r2SCAN+rVV10 predicts that Tl$_{2}$ThSnTe$_{4}$ (thallium thorium tin telluride) (C2/m, No. 12) has a density of 7.37 g/cm³, an energy above competing phases of 6 meV/atom and a cohesive energy of 3.83 eV/atom.
r2SCAN+rVV10 predicts that K$_{3}$MoOHS$_{4}$ (Pmn2$_{1}$, No. 31) has a density of 2.47 g/cm³, an energy above competing phases of -15 meV/atom and a cohesive energy of 3.90 eV/atom.
r2SCAN meta-GGA predicts that KYI$_{3}$ (potassium yttrium iodide) (P6$_{3}$22, No. 182) has a density of 3.70 g/cm³, an energy above competing phases of 58 meV/atom, a cohesive energy of 3.27 eV/atom and a states at Fermi level of 0.35 per eV per atom.
r2SCAN meta-GGA predicts that Li$_{2}$Tl$_{2}$SiO$_{4}$ (I$\bar{4}$2m, No. 121) has a density of 5.93 g/cm³, an energy above competing phases of 101 meV/atom and a cohesive energy of 4.54 eV/atom.